Computed values

r2SCAN meta-GGA run on hexagonal Nb₂Zr₃Ge₃ (space group P6₃/mcm, hexagonal) finished: N(E) within ~0.4 eV of EF = 0.549 states/eV per atom
DFT (PBEsol) run on tetragonal InRu₂Pa (space group I4/mmm, tetragonal), tin-on-indium substitution (Sn_In), 25% Sn-doped, under -0.8% (001) epitaxial strain (remark: doubtful: the average over energy may be far from the value at the Fermi level itself, and can even change the other way) finished: N(E) within ~0.4 eV of EF = 1.099 states/eV per atom
PET-OMAD-S+D3(BJ) (machine-learned potential) run on triclinic Al₄AuAg₃S₂Te₆ (space group P1, triclinic) finished: Hill-averaged shear modulus GH = 17.79 GPa, aggregate Young's modulus Y (VRH) = 47.54 GPa, max. Γ phonon freq. (computed cell) = 420.0 cm-1, Poisson's ratio (Hill) = 0.336, vL (polycrystal) = 3.502 km/s, vt (polycrystal) = 1.740 km/s
GFN1-xTB (tight binding) run on orthorhombic Zr₈SeS₃ (space group Imm2, orthorhombic) (remark: doubtful: it includes the strain energy of another functional's geometry) finished: mixing enthalpy with respect to P63/mmc Zr₂S and P63/mmc Zr₂Se = -7.920 meV atom⁻¹
r2SCAN meta-GGA run on tetragonal Ir₂Hf₂La (space group I4/mmm, tetragonal), (100) surface, film thickness 4.5 Å finished: mean NN distance = 2.599 Å, slab thickness d between the centres of the outermost atoms = 2.335 Å, shortest interatomic distance = 2.474 Å
DFT (PBEsol) run on tetragonal LaCaSe₂ (space group I4₁/amd, tetragonal), neutral selenium monovacancy (V_Se), 32-atom cell, chemical potentials of the pure elements finished: defect formation enthalpy ΔHf = 4.62 eV
DFT (PBEsol) run on cubic AlV₃ (space group Pm3̄n, cubic), rhenium-on-aluminum substitution (Re_Al), sublattice concentration 1/8 finished: energy of substitution = -0.83 eV
r²SCAN+rVV10 run on stishovite (SiO₂) (space group P4₂/mnm, tetragonal), chromium-on-silicon substitution (Cr_Si), sublattice concentration 1/16 finished: energy of substitution = 2.79 eV
DFT-LDA run on tetragonal CuAg₉ (space group P4/m, tetragonal), (110) surface, film thickness 18.0 Å (remark: doubtful) finished: N(E) within ~0.2 eV of EF = 0.271 states/eV per atom
HSE06 hybrid DFT run on monoclinic Cu₂TeSe₃ (space group Cc, monoclinic), (010) surface, film thickness 11.4 Å finished: computed lowest direct bandgap = 1.527 eV
DFT (PBEsol) run on cubic BiAuSr₂ (space group Fm3̄m, cubic), (110) surface, film thickness 8.3 Å finished: surface energy γ = 0.55 J m-2
r²SCAN+D3(BJ) run on monoclinic TiHfSSe₃ (space group C2/m, monoclinic) finished: cell length a = 24.99 Å, cell length b = 3.620 Å, cell parameter along the c axis = 6.262 Å, ρ = 5.992 g/cm^3, mean NN distance = 2.520 Å, conventional unit cell angle β = 104.2 degrees